First-principles data

formula	space group	case	theory	remark	density of states within about 0.2 eV of the Fermi level [states/eV per atom]
Zr6GaSn	P-6m2	-2% biaxial strain in the (0001) plane	DFT (PBE)	doubtful: the average over energy may be far from the value at the Fermi level itself, and can even change the other way	0.629